DFT results

We ran r2SCAN on TlBiCdF6 (space group P-31c) and found that its EFG V$_{zz}$ (Tl) is 0.69 ×10²¹ V/m², its Tl-site field-gradient asymmetry parameter is 0.00, its EFG V$_{zz}$ (Bi) is 12.8 ×10²¹ V/m², its Bi-site field-gradient asymmetry parameter is 0.00, its Bi NQCC (absolute value) is 131 MHz and its highest nuclear quadrupole resonance frequency of bismuth is 21.8 MHz. We ran r²SCAN+rVV10 on CaLa3As4 (space group Pm-3m) and found that its EFG V$_{zz}$ (Ca) is 0.00 ×10²¹ V/m², its EFG V$_{zz}$ (La) is -1.44 ×10²¹ V/m², its La-site field-gradient asymmetry parameter is 0.00, its La NQCC (absolute value) is 7.18 MHz and its highest nuclear quadrupole resonance frequency of lanthanum is 1.54 MHz. We ran r2SCAN on AgHf(BO3)2 (space group C2/c) and found that its EFG V$_{zz}$ (Ag) is 6.32 ×10²¹ V/m², its Ag-site field-gradient asymmetry parameter is 0.03, its EFG V$_{zz}$ (Hf) is 26.1 ×10²¹ V/m², its Hf-site field-gradient asymmetry parameter is 0.16, its Hf NQCC (absolute value) is 2124 MHz and its highest nuclear quadrupole resonance frequency of hafnium is 454 MHz. When Ce$_2$N$_6$ReTi (space group P2$_1$/c) is calculated with r2SCAN, the EFG V$_{zz}$ (Ti) is -1.48 ×10²¹ V/m², the Ti-site field-gradient asymmetry parameter is 0.59, the Ti NQCC (absolute value) is 8.84 MHz, the highest nuclear quadrupole resonance frequency of titanium is 1.83 MHz, the EFG V$_{zz}$ (Re) is -8.71 ×10²¹ V/m² and the Re-site field-gradient asymmetry parameter is 0.24.